First-principles data

crystal  space group  case  theory  result
CoTeBr  R3m, no. 160  -  PBEsol+DMFT  largest long-lived d-shell local moment in the paramagnetic state 0.036 μ_B; largest instantaneous d-electron local moment 1.358 μ_B
B19 TiAu  -  -  PBEsol+DMFT  largest long-lived d-shell local moment in the paramagnetic state 0.584 μ_B; largest instantaneous d-electron local moment 1.746 μ_B
Fe3Co4Al  P4/mmm, no. 123  -  PBEsol+DMFT  largest long-lived d-shell local moment in the paramagnetic state 2.520 μ_B; largest instantaneous d-electron local moment 2.751 μ_B
FeBiO4  Cmmm  neutral Fe vacancy, 24-atom cell  PBEsol+DMFT  largest long-lived d-shell local moment in the paramagnetic state 4.619 μ_B; largest instantaneous d-electron local moment 4.660 μ_B
NaNiAsO4  R-3  H substituting for O (3-fold site), 1 in 24  PBEsol+DMFT  largest long-lived d-shell local moment in the paramagnetic state 1.869 μ_B; largest instantaneous d-electron local moment 1.904 μ_B
Ta2Cr2O11  R-3m, no. 166  S_O (site 3 of 3), 1 in 22  PBEsol+DMFT  largest long-lived d-shell local moment in the paramagnetic state 0.000 μ_B; largest instantaneous d-electron local moment 1.726 μ_B
Nb4VRu  P4/mmm  -  PBEsol+DMFT  largest long-lived d-shell local moment in the paramagnetic state 0.298 μ_B; largest instantaneous d-electron local moment 1.877 μ_B
MgCr4S8  R-3m, no. 166  Ti_Cr (site 2 of 2), 1 in 8  PBEsol+DMFT  largest long-lived d-shell local moment in the paramagnetic state 2.922 μ_B; largest instantaneous d-electron local moment 3.189 μ_B
Fe4Pt3CuNi  Cm, no. 8  -  PBEsol+DMFT  largest long-lived d-shell local moment in the paramagnetic state 2.441 μ_B; largest instantaneous d-electron local moment 2.716 μ_B
(100)-oriented Co3Ni8 surface  C2/m, no. 12  7.5 Å film  PBEsol+DMFT  largest long-lived d-shell local moment in the paramagnetic state 1.472 μ_B; largest instantaneous d-electron local moment 1.824 μ_B; m*/m_band 3.135
MoO2  -  (110) film, about 10 Å thick  PBEsol+DMFT  largest long-lived d-shell local moment in the paramagnetic state 0.296 μ_B; largest instantaneous d-electron local moment 1.684 μ_B; m*/m_band 1.249
mcbirneyite (Cu3V2O8)  -  Nb_V, 1 in 4  PBEsol+DMFT  largest long-lived d-shell local moment in the paramagnetic state 0.870 μ_B; largest instantaneous d-electron local moment 0.957 μ_B
(0001)-oriented TiAl surface  R-3m, no. 166  9.1 Å film  PBEsol+DMFT  largest long-lived d-shell local moment in the paramagnetic state 0.101 μ_B; largest instantaneous d-electron local moment 1.658 μ_B; m*/m_band 1.166
Fe2GaAl  Pm-3m  -  PBEsol+DMFT  largest long-lived d-shell local moment in the paramagnetic state 0.830 μ_B; largest instantaneous d-electron local moment 1.874 μ_B
Ir4NiCuGa2  P4/mmm  -  PBEsol+DMFT  largest long-lived d-shell local moment in the paramagnetic state 0.364 μ_B; largest instantaneous d-electron local moment 1.081 μ_B
(110)-oriented Fe2AlSi surface  P4/mmm, no. 123  3.9 Å film  PBEsol+DMFT  largest long-lived d-shell local moment in the paramagnetic state 1.443 μ_B; largest instantaneous d-electron local moment 2.122 μ_B; m*/m_band 3.260